{"compound": "V2Mo", "space_group": "Fmmm", "method": "r²SCAN", "unscreened plasma energy of free electrons [eV]": 7.27, "least unscreened plasma energy over polarisations [eV]": 6.90, "lowest plasmon [eV]": 10.92, "plasmonic quality −ε1/ε2 at 633 nm": 0.07, "sunlight absorbed by an opaque piece [%]": 34, "daylight through a 10 nm film [%]": 16}
{"compound": "VNi7", "space_group": "Fm-3m", "method": "r²SCAN", "unscreened plasma energy of free electrons [eV]": 3.46, "lowest plasmon [eV]": 10.75, "plasmonic quality −ε1/ε2 at 633 nm": 0.62, "sunlight absorbed by an opaque piece [%]": 29, "daylight through a 10 nm film [%]": 14, "mean interband ε2 from 800 to 2500 nm": 79}
{"compound": "Nb2MnRh3", "space_group": "Cmmm", "method": "r²SCAN", "unscreened plasma energy of free electrons [eV]": 4.85, "least unscreened plasma energy over polarisations [eV]": 4.29, "lowest plasmon [eV]": 22.57, "sunlight absorbed by an opaque piece [%]": 38, "daylight through a 10 nm film [%]": 12, "width of hyperbolic range [eV]": 0.00}
{"compound": "BaAg2Sb2", "space_group": "P4/nmm", "method": "r²SCAN+rVV10", "unscreened plasma energy of free electrons [eV]": 4.20, "least unscreened plasma energy over polarisations [eV]": 2.05, "lowest plasmon [eV]": 1.69, "width of clear window above plasmon [eV]": 0.00, "sunlight absorbed by an opaque piece [%]": 51, "daylight through a 10 nm film [%]": 33}
{"compound": "La4P2SeCl", "space_group": "P2/m", "method": "r²SCAN+rVV10", "unscreened plasma energy of free electrons [eV]": 3.49, "least unscreened plasma energy over polarisations [eV]": 2.74, "lowest plasmon [eV]": 1.88, "width of clear window above plasmon [eV]": 0.00, "sunlight absorbed by an opaque piece [%]": 52, "daylight through a 10 nm film [%]": 81}
{"compound": "Ca2PdP3", "space_group": "Fmmm", "method": "r²SCAN", "unscreened plasma energy of free electrons [eV]": 3.40, "least unscreened plasma energy over polarisations [eV]": 1.71, "lowest plasmon [eV]": 14.67, "sunlight absorbed by an opaque piece [%]": 59, "daylight through a 10 nm film [%]": 36, "width of hyperbolic range [eV]": 0.53}
{"compound": "PtAsTe4", "space_group": "C2/m", "method": "r²SCAN+rVV10", "unscreened plasma energy of free electrons [eV]": 5.78, "least unscreened plasma energy over polarisations [eV]": 4.80, "lowest plasmon [eV]": 18.48, "plasmonic quality −ε1/ε2 at 633 nm": 0.70, "sunlight absorbed by an opaque piece [%]": 28, "daylight through a 10 nm film [%]": 18}
{"compound": "Ca3Ag2Al7", "space_group": "R-3m", "method": "r²SCAN", "unscreened plasma energy of free electrons [eV]": 4.75, "least unscreened plasma energy over polarisations [eV]": 3.52, "lowest plasmon [eV]": 12.82, "plasmonic quality −ε1/ε2 at 633 nm": 0.28, "sunlight absorbed by an opaque piece [%]": 35, "daylight through a 10 nm film [%]": 22}
{"compound": "Ag3Au4Ga", "space_group": "I4/mmm", "method": "r²SCAN", "unscreened plasma energy of free electrons [eV]": 7.11, "least unscreened plasma energy over polarisations [eV]": 5.93, "plasmonic quality −ε1/ε2 at 633 nm": 2.2, "sunlight absorbed by an opaque piece [%]": 20, "daylight through a 10 nm film [%]": 40, "width of hyperbolic range [eV]": 0.00}
{"compound": "CeIrSi", "space_group": "P213", "method": "r²SCAN", "unscreened plasma energy of free electrons [eV]": 1.80, "least unscreened plasma energy over polarisations [eV]": 1.66, "lowest plasmon [eV]": 14.75, "sunlight absorbed by an opaque piece [%]": 47, "daylight through a 10 nm film [%]": 23, "mean interband ε2 from 800 to 2500 nm": 30}
{"compound": "Ca2Pt2In3Ge", "space_group": "Cm", "method": "r²SCAN", "unscreened plasma energy of free electrons [eV]": 4.45, "least unscreened plasma energy over polarisations [eV]": 4.00, "lowest plasmon [eV]": 12.42, "plasmonic quality −ε1/ε2 at 633 nm": 0.15, "sunlight absorbed by an opaque piece [%]": 42, "daylight through a 10 nm film [%]": 30}
{"compound": "PtAuZn2", "space_group": "Pmmm", "method": "r²SCAN", "unscreened plasma energy of free electrons [eV]": 7.68, "least unscreened plasma energy over polarisations [eV]": 6.53, "lowest plasmon [eV]": 15.22, "plasmonic quality −ε1/ε2 at 633 nm": 0.99, "sunlight absorbed by an opaque piece [%]": 28, "daylight through a 10 nm film [%]": 40}
{"compound": "Y3RhPt2In3", "space_group": "P-62m", "method": "r²SCAN", "unscreened plasma energy of free electrons [eV]": 3.91, "least unscreened plasma energy over polarisations [eV]": 3.60, "lowest plasmon [eV]": 12.89, "sunlight absorbed by an opaque piece [%]": 45, "daylight through a 10 nm film [%]": 30, "width of hyperbolic range [eV]": 0.00}
{"compound": "HfPd2Pt", "space_group": "Cmcm", "method": "r²SCAN", "unscreened plasma energy of free electrons [eV]": 3.34, "least unscreened plasma energy over polarisations [eV]": 2.76, "lowest plasmon [eV]": 23.55, "sunlight absorbed by an opaque piece [%]": 46, "daylight through a 10 nm film [%]": 15, "width of hyperbolic range [eV]": 0.00}
{"compound": "MgZr2N3", "space_group": "Pnma", "method": "r²SCAN", "unscreened plasma energy of free electrons [eV]": 4.72, "least unscreened plasma energy over polarisations [eV]": 3.96, "lowest plasmon [eV]": 2.19, "width of clear window above plasmon [eV]": 0.82, "plasmonic quality −ε1/ε2 at 633 nm": 0.36, "sunlight absorbed by an opaque piece [%]": 49}
{"compound": "Ca4Pd3Sb8", "space_group": "P-4m2", "method": "r²SCAN+rVV10", "unscreened plasma energy of free electrons [eV]": 4.59, "least unscreened plasma energy over polarisations [eV]": 1.65, "lowest plasmon [eV]": 14.27, "plasmonic quality −ε1/ε2 at 633 nm": 1.4, "sunlight absorbed by an opaque piece [%]": 30, "daylight through a 10 nm film [%]": 46}